According to r²SCAN, CsSrBi in Pnma has a net spin moment of 0.00 μB per atom. At the r²SCAN level, Na2LiVO4 in Pc shows a net spin moment of 0.00 μB per atom. At the r2SCAN+rVV10 level, Ba3Cd2Sb2Te2 in P-3m1 shows a net spin moment of 0.00 μB per atom. At the r2SCAN+U level, Ca3WO6 in P21/c shows a net spin moment of 0.00 μB per atom.